Simulation summary

With DFT-r2SCAN, we obtain for tetragonal Li2MgSiTe4 (I-42m, tetragonal) a cell length a of 6.205 Å, a c-axis length of 12.62 Å, a density of 3.941 g/cm3, an average nearest-neighbor distance of 2.617 Å, a shortest Li–X distance (X in the first shell) of 2.731 Å and a longest Li bond length in the first coordination shell of 2.731 Å. With sX-LDA, we obtain for cubic NaCs2AsBr6 (Fm-3m, cubic) a computed E_gap of 2.86 eV. Calculations on K2AuCuSe2 (C2/m) with DFT-PBEsol yield a v_t (polycrystal) of 1.230 km/s and a θ_D^el of 131.1 K. With DD-r2SCANH+SOC, we obtain for 3C-silicon carbide (F-43m, cubic) a computed E_gap of 2.59 eV. As measured, it has a band gap of 2.4 eV (beta). Calculations on trigonal CrAu2O2 (P-3m1, trigonal) (biaxial ε_∥ = +0.5%, (0001) plane) with DFT (LDA) yield a computed E_gap of 0.00 eV. With SOGGA11, we obtain for rhombohedral Mg2SeTe (R-3m, rhombohedral) an orientationally averaged effective hole mass (harmonic average) of 0.323 mₑ, a modulus of rigidity (Hill average) of 37.22 GPa, a Hill Young's modulus E_H of 92.64 GPa, an elastic stiffness c11 of 107.9 GPa and an elastic stiffness c12 of 34.21 GPa. With DFT-PBEsol, we obtain for tetragonal Ru2VZr (P4/mmm, tetragonal) an atomic volume of 15.0 Å3/atom. With DFT-PBEsol, we obtain for tetragonal Ga2NaLiS4 (I-4, tetragonal) a θ_D^el of 274.7 K.